Simulation summary

According to MACE-MPA-0 (machine-learned potential), In3Y4Fe2 (P2/m) (remark: without LO-TO splitting) has a maximum zone-center phonon frequency (no LO-TO splitting) of 263 cm⁻¹.